DFT results

We ran r2SCAN on Ti₃Cu₂Al₃ (P3m1, no. 156) and found that its volume is 15.7 Å³ per atom.
We ran OFR2 on Mg₂Cd₅Te₇ (Imm2, no. 44) and found that its hole mass (harmonic mean over directions) is 0.276 m_e.
When ScInN₂ (P3m1, no. 156) (at 8 GPa) is calculated with PET-OMat-S (machine-learned potential), the mean lattice thermal conductivity at 300 K is 53.40 W/(m K), the lattice thermal conductivity across the c axis at 300 K is 59.52 W/(m K), the lattice thermal conductivity along the c axis at 300 K is 41.14 W/(m K) and the mean lattice thermal conductivity at 300 K with a single isotope of each element is 53.65 W/(m K).
When C₆N₆O₃ (P6₃/m, no. 176) is calculated with DD-r²SCANH, the calculated smallest direct gap is 5.180 eV.
We ran HSE06 on hR24-tungsten triboride and found that its formation energy is -0.31 eV per atom.
When Na₂AgBi (Cmcm, no. 63) is calculated with evGW0@r²SCAN, the calculated band gap is 0.68 eV.
We ran r2SCAN on MgCuO₂ (Cmme, no. 67) (remark: without LO-TO splitting) and found that its highest zone-center phonon is 545 cm⁻¹.
We ran HSE06 on MgIn2Te4 (I4/m) (remark: without LO-TO splitting) and found that its highest zone-center phonon is 220 cm⁻¹.
We ran r2SCAN on NaAl₂S₃I (Cm, no. 8) (-2.25% biaxial strain in the (001) plane) and found that its volume is 25.8 Å³ per atom.
When BaCdSn₂Se₄ (C2/m, no. 12) is calculated with HSE06, the calculated band gap is 1.57 eV.
We ran MACE-MPA-0 (machine-learned potential) on TaNbGe₂Si₂ (C2/m, no. 12) and found that its formation energy is -0.32 eV per atom.
We ran HSE06 on Ca2AgZn3 (R-3m) and found that its formation energy is -0.24 eV per atom.
When CClF3 (Cmc21) (at 6 GPa) is calculated with MVS, the calculated band gap is 7.82 eV.
When In3Ga2P2Sb3 (C2) (+1.6% biaxial strain in the (010) plane) is calculated with HISS, the calculated band gap is 1.17 eV.
When CrB-type niobium monoboride (+3% biaxial strain in the (010) plane) is calculated with PBEsol, the calculated band gap is 0.00 eV. Experimentally, unstrained NbB (B_f, Cmcm) has a band gap of 0 eV (a metal, no gap).
When Cd₃HgF₈ (Pm, no. 6) is calculated with r2SCAN, the highest zone-centre vibration of the computed cell is 405.6 cm⁻¹ and the energy of mixing from HgF2 and CdF2 in the Pnma structure is 1.534 meV/atom.
When TiCuAl₂ (P4/mmm, no. 123) is calculated with PBEsol, the lowest optical phonon at the zone centre (negative if imaginary) is 161.8 cm⁻¹.
We ran SCAN on TiNbRu₃Ag (Amm2, no. 38) and found that its density of states within about 0.2 eV of the Fermi level is 0.571 states/eV per atom.
When Cu₆SnWSe₄S₄ (Imm2, no. 44) is calculated with PET-OMat-S (machine-learned potential) (remark: without LO-TO splitting), the highest zone-center phonon is 407 cm⁻¹.
We ran PBEsol on BeMg₃TeS₃ (R3m, no. 160) and found that its elastic Debye temperature is 324.2 K.
We ran HSE12+SOC on LaHfNbO6 (P-31c) (+1% biaxial strain in the (0001) plane) and found that its calculated smallest direct gap is 5.821 eV.
When Ca₆S₅Se (C2/m, no. 12) (-2% uniaxial strain along [100]) is calculated with evGW0@r²SCAN, the calculated smallest direct gap is 4.997 eV.
We ran HLE17 on Fr3OBr (P63/mmc) and found that its electron effective mass is 0.36 electron masses.
We ran PET-OMat-S (machine-learned potential) on Hg₃S₂Se (R3m, no. 160) and found that its elastic constant C44 is 13.84 GPa, its Poisson's ratio (Hill average) is 0.341, its longitudinal speed of sound in a polycrystal is 3.030 km/s, its transverse speed of sound in a polycrystal is 1.487 km/s and its elastic Debye temperature is 163.2 K.